Simulation summary

r²SCAN ΔSCF on r²SCAN+rVV10 geometries run on bare Cu2O(111), C atom (in C8H21N2Si; bonded to 2 H, N and C; one of 4 alike) of reacted SiH2(NEt2)2 (split into C8H21N2Si (on Cu and O) and H (on Cu)), coverage 0.81 per nm² (remark: its lab check passed, but had no case like this; another termination may be more stable; the surface is metastable, as it has a lower form; includes a rearrangement of the slab; other products may be lower) finished: C 1s binding energy (referenced to the vacuum level of the adsorbate-free surface, calibrated to one measured line) = 291.66 eV
r²SCAN ΔSCF on r²SCAN+rVV10 geometries run on ZrO2(001) (monoclinic, hydroxylated, bridging OH at 7.5 nm⁻²), C atom (in C12H29N3Ta; bonded to 3 H and C; one of 7 alike) of the adsorbed product of the step O-H* + Ta(NtBu)(NEt2)3 → O-Ta(NtBu)(NEt2)2* + HNEt2, adsorbed at an areal density of 0.93/nm² (remark: its lab check passed, but had no case like this; the product may have lower forms) finished: C 1s binding energy (referenced to the vacuum level of the adsorbate-free surface, calibrated to one measured line) = 289.40 eV
HSE06 ΔSCF on r²SCAN+rVV10 geometries run on α-Al2O3 (0001) (hydroxylated, bridging OH: 15.3 nm⁻²), C atom (in a molecule with no bond to the surface; bonded to 3 H and C) of intact adsorbed BuPO3H2, adsorbed at an areal density of 0.73/nm² (remark: its lab check passed, but had no case like this) finished: C 1s binding energy (referenced to the vacuum level of the adsorbate-free surface, calibrated to one measured line) = 289.84 eV
PBEsol ΔSCF on r²SCAN+rVV10 geometries run on bare monoclinic HfO2(001), C atom (bonded to 3 C and Ru) of intact adsorbed Ru(EtCp)2, coverage 0.95 per nm² (remark: its lab check passed, but had no case like this; the surface is metastable, as it has a lower form; partly dissociated, with a bond stretched by over 18%; a bond of the surface opens) finished: C 1s binding energy (referenced to the vacuum level of the adsorbate-free surface, calibrated to one measured line) = 290.74 eV
HSE06 ΔSCF on r²SCAN+rVV10 geometries run on clean (110)-oriented GaAs surface, C atom (bonded to 2 H, C and Al; one of 2 alike) of intact adsorbed AlEt3, adsorbed at an areal density of 0.74/nm² (remark: its lab check passed, but had no case like this; partly dissociated, with a bond stretched by over 18%) finished: C 1s binding energy (referenced to the vacuum level of the adsorbate-free surface, calibrated to one measured line) = 288.55 eV
PBEsol ΔSCF on r²SCAN+rVV10 geometries run on W(110) (clean surface), C atom (bonded to O and Ru, and to 3 W of the surface) of intact adsorbed RuCpEt(CO)2, adsorbed at an areal density of 0.88/nm² (remark: its lab check passed, but had no case like this) finished: C 1s binding energy (referenced to the Fermi level, calibrated to one measured line) = 284.93 eV
PBEsol ΔSCF on r²SCAN+rVV10 geometries run on bare β-Si3N4(0001), C atom (bonded to O and W, and to N of the surface; one of 3 alike) of intact adsorbed W(CO)6, coverage 0.67 per nm² (remark: its lab check passed, but had no case like this; the surface is metastable, as it has a lower form; less sure, as electrons probably drifted into a level that the hole pulls down) finished: C 1s binding energy (referenced to the vacuum level of the adsorbate-free surface, calibrated to one measured line) = 290.99 eV
PBEsol ΔSCF on r²SCAN+rVV10 geometries run on Si(100)-(2×1):H with H–Si–Si–H dimers, C atom (in C9H17N2Zr; bonded to H, 2 C and Zr; one of 5 alike) of the adsorbed product of the step Si-H* + ZrCp(NMe2)3 → Si-Zr(C5H5)(NMe2)2* + HNMe2, adsorbed at an areal density of 0.85/nm² (remark: its lab check passed, but had no case like this; the product may have lower forms) finished: C 1s binding energy (referenced to the vacuum level of the adsorbate-free surface, calibrated to one measured line) = 289.74 eV
PBEsol ΔSCF on r²SCAN+rVV10 geometries run on Ru(0001), with a quarter layer of O in hcp hollows (2×2), C atom (bonded to 3 H and Pt; C-Pt 2.12 Å) of intact adsorbed Pt(MeCp)Me3, coverage 0.99 per nm² (remark: its lab check passed, but had no case like this; partly dissociated, with a bond stretched by over 18%) finished: C 1s binding energy (referenced to the Fermi level, calibrated to one measured line) = 283.21 eV
HSE06 ΔSCF on r²SCAN+rVV10 geometries run on (101) surface of α-cristobalite SiO2 with a single-silanol density of 4.9 nm⁻², C atom (in a molecule with no bond to the surface; bonded to 2 H, O and C; one of 2 alike) of intact adsorbed SiHMe(OEt)2, adsorbed at an areal density of 0.61/nm² (remark: its lab check passed, but had no case like this) finished: C 1s binding energy (referenced to the vacuum level of the adsorbate-free surface, calibrated to one measured line) = 292.41 eV
r²SCAN ΔSCF on r²SCAN+rVV10 geometries run on clean (10-10)-oriented AlN surface, C atom (bonded to O and Mo, and to N of the surface; C-O 1.33 Å, C-Mo 2.22 Å, C-surface N 1.35 Å) of intact adsorbed Mo(CO)6, adsorbed at an areal density of 1.08/nm² (remark: its lab check passed, but had no case like this; a bond of the surface opens; less sure, as electrons probably drifted into a level that the hole pulls down) finished: C 1s binding energy (referenced to the vacuum level of the adsorbate-free surface, calibrated to one measured line) = 290.86 eV
r²SCAN ΔSCF on r²SCAN+rVV10 geometries run on bare (111) surface of cubic bixbyite In2O3, C atom (bonded to 3 H and Si; C-Si 1.88 Å) of intact adsorbed SiMe2(NMe2)2, adsorbed at an areal density of 0.56/nm² (remark: its lab check passed, but had no case like this) finished: C 1s binding energy (referenced to the vacuum level of the adsorbate-free surface, calibrated to one measured line) = 290.18 eV
HSE06 ΔSCF on r²SCAN+rVV10 geometries run on clean (101) face of TiO2 in the anatase structure, C atom (bonded to 3 H and N; one of 4 alike) of intact adsorbed SiMe2(NMe2)2, adsorbed at an areal density of 0.86/nm² (remark: its lab check passed, but had no case like this) finished: C 1s binding energy (referenced to the vacuum level of the adsorbate-free surface, calibrated to one measured line) = 290.89 eV
r²SCAN ΔSCF on r²SCAN+rVV10 geometries run on Pt(111) (clean surface), C atom (in CO; bonded to O, and to 3 Pt of the surface) of the adsorbed product of the step Ni(CO)4 → Ni(CO)3* + CO*, adsorbed at an areal density of 0.94/nm² (remark: its lab check passed, but had no case like this; the program warned about the relaxation's electronic state; the product may have lower forms) finished: C 1s binding energy (referenced to the Fermi level, calibrated to one measured line) = 285.76 eV
HSE06 ΔSCF on r²SCAN+rVV10 geometries run on 4H-SiC (11-20), clean, C atom (in C2H6Ga; bonded to 3 H and Ga; one of 2 alike) of reacted GaMe3 (split into C2H6Ga (on C) and CH3 (on Si)), adsorbed at an areal density of 0.93/nm² (remark: its lab check passed, but had no case like this; other products may be lower) finished: C 1s binding energy (referenced to the vacuum level of the adsorbate-free surface, calibrated to one measured line) = 289.01 eV, ΔE_B(C 1s) relative to the substrate line = 1.11 eV
RPBE ΔSCF on r²SCAN+rVV10 geometries run on Ta(110) (clean surface), C atom (in C5O5W; bonded to O and W, and to 3 Ta of the surface; one of 3 alike) of reacted W(CO)6 (split into C5O5W (on Ta) and CO (on Ta)), adsorbed at an areal density of 0.81/nm² (remark: its lab check passed, but had no case like this; other products may be lower) finished: C 1s binding energy (referenced to the Fermi level, calibrated to one measured line) = 284.48 eV
PBEsol ΔSCF on r²SCAN+rVV10 geometries run on bare Co(0001), C atom (bonded to H, 2 C and Mo; C-C 1.40 to 1.42 Å, C-Mo 2.35 Å; one of 6 alike) of intact adsorbed Mo(C6H6)2, coverage 1.19 per nm² (remark: its lab check passed, but had no case like this; partly dissociated, with a bond stretched by over 18%) finished: C 1s binding energy (referenced to the Fermi level, calibrated to one measured line) = 284.72 eV
PBEsol ΔSCF on r²SCAN+rVV10 geometries run on hydroxylated wurtzite ZnO(0001) (5.6 bridging OH/nm²), C atom (bonded to 3 H and C; C-C 1.53 Å) of intact adsorbed acetylacetone (enol), adsorbed at an areal density of 0.92/nm² (remark: the slab has an unscreened polarization field; the slab's own field lowers the top's lines by roughly 0.2 eV against the substrate's; at best metastable, as a reacted form is lower; a bond of the surface opens) finished: C 1s binding energy (referenced to the vacuum level of the adsorbate-free surface, calibrated to one measured line) = 288.12 eV
r²SCAN ΔSCF on r²SCAN+rVV10 geometries run on Ir(111) (clean surface), C atom (bonded to O and Co, and to Ir of the surface; one of 4 alike) of intact adsorbed dicobalt hexacarbonyl tert-butylacetylene, adsorbed at an areal density of 0.63/nm² (remark: its lab check passed, but had no case like this; partly dissociated, with a bond stretched by over 18%; at best metastable, as a reacted form is lower) finished: C 1s binding energy (referenced to the Fermi level, calibrated to one measured line) = 285.63 eV
HSE06 ΔSCF on r²SCAN+rVV10 geometries run on hydroxylated (0001) surface of hexagonal La2O3 with 10.0 OH groups per nm², C atom (in C4H12N2Zr; bonded to 3 H and N; one of 4 alike) of the adsorbed product of the step O-H* + O-Zr(NMe2)3* → (O)2Zr(NMe2)2* + HNMe2 (earlier: Zr(NMe2)4 binds at O-H and loses NMe2 as HNMe2), adsorbed at an areal density of 0.83/nm² (remark: its lab check passed, but had no case like this; one of several forms of this termination; the surface is metastable, as it has a lower form; the product may have lower forms; a little less sure, as it converged slowly) finished: C 1s binding energy (referenced to the vacuum level of the adsorbate-free surface, calibrated to one measured line) = 289.18 eV
r²SCAN ΔSCF on r²SCAN+rVV10 geometries run on uncovered, distorted (100) face of TaN in its cubic phase, C atom (bonded to 3 H and O) of intact adsorbed SiMe3(OMe), adsorbed at an areal density of 0.65/nm² (remark: its lab check passed, but had no case like this; the thin slab distorts; the surface is metastable, as it has a lower form; the slab is probably too thin, so it may be 0.4 eV off; at best metastable, as a reacted form is lower) finished: C 1s binding energy (referenced to the Fermi level, calibrated to one measured line) = 287.65 eV
HSE06 ΔSCF on r²SCAN+rVV10 geometries run on amorphous Ta2O5 with 4.7 OH per nm², C atom (in C8H20N2OTa; bonded to N and 3 C) of the adsorbed product of the step O-Ta(NtBu)(NEt2)2* + H2O → O-Ta(NtBu)(NEt2)(OH)* + HNEt2 (earlier: Ta(NtBu)(NEt2)3 binds at O-H and loses NEt2 as HNEt2), coverage 0.79 per nm² (remark: its lab check passed, but had no case like this; one small patch, and a learned potential made the glass; the surface is metastable, as it has a lower form; the product may have lower forms) finished: C 1s binding energy (referenced to the vacuum level of the adsorbate-free surface, calibrated to one measured line) = 290.46 eV
r²SCAN ΔSCF on r²SCAN+rVV10 geometries run on bare Si0.5Ge0.5(100), with buckled dimers (p(2×2)), C atom (in C2H6N; bonded to 3 H and N; one of 2 alike) of reacted Sn(NMe2)4 (split into C6H18N3Sn (on Ge and Si) and C2H6N (on Si)), coverage 0.82 per nm² (remark: its lab check passed, but had no case like this; one random arrangement of the alloy; other products may be lower) finished: C 1s binding energy (referenced to the vacuum level of the adsorbate-free surface, calibrated to one measured line) = 290.38 eV
PBEsol ΔSCF on r²SCAN+rVV10 geometries run on Si-terminated bare CoSi2(111) surface (outermost trilayer Si-Co-Si), C atom (bonded to N and 2 C; one of 2 alike) of intact adsorbed benzotriazole, adsorbed at an areal density of 0.91/nm² (remark: its lab check passed, but had no case like this) finished: C 1s binding energy (referenced to the Fermi level, calibrated to one measured line) = 286.12 eV
RPBE ΔSCF on r²SCAN+rVV10 geometries run on bare Mo(110), C atom (bonded to H, 2 C and Ru; one of 3 alike) of intact adsorbed (benzene)(1,3-cyclohexadiene)ruthenium, coverage 0.89 per nm² (remark: its lab check passed, but had no case like this; partly dissociated, with a bond stretched by over 18%; a charge-transfer final state, so the main line may lie higher) finished: C 1s binding energy (referenced to the Fermi level, calibrated to one measured line) = 284.34 eV
PBEsol ΔSCF on r²SCAN+rVV10 geometries run on bare (010) β-Ga2O3, C atom (bonded to 3 H and N; one of 2 alike) of intact adsorbed SiMe3(NMe2), adsorbed at an areal density of 0.73/nm² (remark: its lab check passed, but had no case like this; the surface is metastable, as it has a lower form) finished: C 1s binding energy (referenced to the vacuum level of the adsorbate-free surface, calibrated to one measured line) = 291.54 eV
r²SCAN ΔSCF on r²SCAN+rVV10 geometries run on Ge(100)-(2×1), with one OH and one H on each dimer, and every OH on the same side of the row, C atom (in C9H17N2Zr; bonded to H, 2 C and Zr; one of 5 alike) of the adsorbed product of the step O-H* + ZrCp(NMe2)3 → O-Zr(C5H5)(NMe2)2* + HNMe2, coverage 0.78 per nm² (remark: its lab check passed, but had no case like this; the product may have lower forms) finished: C 1s binding energy (referenced to the vacuum level of the adsorbate-free surface, calibrated to one measured line) = 289.36 eV
r²SCAN ΔSCF on r²SCAN+rVV10 geometries run on bare amorphous InGaZnO4, C atom (in a molecule with no bond to the surface; bonded to 3 H and Si; C-Si 1.90 Å) of intact adsorbed SiMe4, coverage 0.86 per nm² (remark: its lab check passed, but had no case like this; one small patch, and a learned potential made the glass) finished: C 1s binding energy (referenced to the vacuum level of the adsorbate-free surface, calibrated to one measured line) = 290.27 eV